First-principles data

formula & space group & case & functional & remark & electron affinity [eV] \\
\hline
orthorhombic Au2 O3(010) surface & #43 & 12.8 Å film & PBE+D3 & - & 6.21 \\
MoSSe & Cm & sheet, 2 layers & rev-vdW-DF2 & doubtful & 4.37 \\